Computed values

Crystal & Symmetry & Case & Method & Remark & Result \\
\hline
Ti3Se5 & C2/c & - & MS2 & doubtful: the average over energy may be far from the value at the Fermi level itself, and can even change the other way & density of states within about 0.4 eV of the Fermi level 0.668 states/eV per atom \\
Al4Zr2C5 & R-3m & +1.5% biaxial strain in the (10-10) plane, other dimensions held & r2SCAN & - & density of states within about 0.4 eV of the Fermi level 0.151 states/eV per atom; energy relative to the unstrained cell 7.652 meV/atom; mean in-plane stress, positive in tension 6.667 GPa \\
Cu2Al9 & P21/c & - & r2SCAN-L & - & density of states within about 0.4 eV of the Fermi level 0.336 states/eV per atom \\
Sr3Ru2O7 & I4/mmm & -2.4% biaxial strain in the (001) plane, other dimensions held & r2SCAN & - & density of states within about 0.4 eV of the Fermi level 0.248 states/eV per atom; spin polarisation near the Fermi level -73.60 %; largest spin moment on one atom 1.399 μB; energy relative to the unstrained cell 21.30 meV/atom; mean in-plane stress, positive in tension -10.62 GPa \\